First-principles data

At the HSE06 level, tetragonal In$_{2}$MgSe$_{4}$ [I-4, no. 82] shows an E$_{f}$ of -0.89 eV/atom.

According to HSE06, Rb2TaNbO6 [Imm2] (+3.38% shear strain between [010] and [100]) has a computed lowest direct bandgap of 3.841 eV, an energy difference ΔE with respect to the unstrained lattice of 5.116 meV/atom and a shear stress τ of 3.588 GPa.